Computed values

crystal, symmetry, case, method, remark, result
rhombohedral Mg₂SnGeO₆, "R3, No. 146", (112̄0)-plane biaxial strain: +2%, rigid-ion Morse (force field), -, "energy relative to the unstrained cell 9.276 meV/atom; mean in-plane stress, positive in tension 6.924 GPa"
rhombohedral Sm₂Cr₁₅Ga₂C₃, "R3̄m, No. 166", -, DFT (PBE), -, formation energy -0.03 eV/atom
tetragonal Ni₅Zn₂Al₃, "P4/mmm, No. 123", (100)-plane biaxial strain: +1%, DFT (PBE), -, volume 12.2 Å³/atom
tetragonal SnGe₂Te₃, "I4/mmm, No. 139", at a pressure of 1.5 GPa, DFT (PBEsol), -, volume 26.8 Å³/atom
Ga2AlAs3, P3m1, -, DFT (PBEsol), -, volume 22.7 Å³/atom
MgZnGa4O8, F-43m, -, PBE+U, -, mean electron effective mass 0.25 m_e
orthorhombic BaSrRu₂O₆, "Amm2, No. 38", -, DFT (PBE), -, formation energy -1.70 eV/atom
GeTe, -, "2D sheet, biaxially strained in plane by +0.5%", DFT (PBE), -, computed smallest direct gap 0.795 eV
orthorhombic Cd₃HgSTe₃, "Ima2, No. 46", -, MACE-MPA-0 (machine-learned potential), -, formation energy -0.42 eV/atom
monoclinic NbWMoS₆, "Cm, No. 8", (010)-plane biaxial strain: -3%, GFN1-xTB (tight binding), -, "density of states within about 0.2 eV of the Fermi level 0.590 states/eV per atom; energy relative to the unstrained cell 12.77 meV/atom; mean in-plane stress, positive in tension -4.548 GPa"
TiPtSi, Pnma, "-4.5% biaxial strain in the (001) plane, other dimensions held", DFT (PBEsol), -, lowest optical phonon at the zone centre (negative if imaginary) 97.17 cm⁻¹
tetragonal YAgOS, "I4̄m2, No. 119", at a pressure of 2 GPa, DFT (PBE), doubtful: the gap is so narrow that the bands may be crossed or inverted, computed band gap 0.02 eV
monoclinic Sn₄Se₅S₃, "Cm, No. 8", (010)-plane biaxial strain: -1%, DFT (PBEsol), doubtful: the gap is so narrow that the bands may be inverted, hole mass (harmonic mean over directions) 0.616 m_e
orthorhombic PtGe₂, "Pnnm, No. 58", -, DFT (PBEsol), -, density of states within about 0.2 eV of the Fermi level 0.367 states/eV per atom
rhombohedral KVSe₂, "R3m, No. 160", -, DFT (r2SCAN), -, net magnetic moment 0.50 μB/atom
orthorhombic HfZr₃O₈, "Amm2, No. 38", -, PBE0@PBE, -, computed smallest direct gap 6.969 eV